[transition-state theory on HSE06-D3(BJ)//r2SCAN+rVV10] amorphous SiO₂ surface with an OH density of 4.1 nm⁻², octylphosphonic acid adsorbed, A = 2.90 nm² per cell (remark: not checked against measurements; one patch of a glass that a learned potential made; the slab has a lower form): Arrhenius activation energy Ea,des for desorption of the intact molecule, T = 250 °C = 1.84 eV, log10 of the rate coefficient for molecular desorption in s⁻¹ at 150 °C = -0.6, log10 of the rate coefficient for molecular desorption in s⁻¹ at 250 °C = 3.6, log10 of the rate coefficient for molecular desorption in s⁻¹ at 350 °C = 6.4, log10 of the rate coefficient for molecular desorption in s⁻¹ at 450 °C = 8.4
[transition-state theory on optB88-vdW//r2SCAN+rVV10] a-Si₃N₄ slab terminated by NH₂ (4.3 nm⁻²) and NH (4.3 nm⁻²), bis(2,4-dimethylpentadienyl)ruthenium adsorbed on a full inhibitor layer of acetic acid (bound by AcOH + NH2* → C2H3O2* + NH3; 4.3 per nm²), A = 1.16 nm² per cell (remark: not checked against measurements; one patch of a glass that a learned potential made; the slab has a lower form; with estimated vibrations): Arrhenius activation energy Ea,des for desorption of the intact molecule, T = 250 °C = 0.92 eV, log10 of the rate coefficient for molecular desorption in s⁻¹ at 150 °C = 8.0, log10 of the rate coefficient for molecular desorption in s⁻¹ at 250 °C = 10.1, log10 of the rate coefficient for molecular desorption in s⁻¹ at 350 °C = 11.5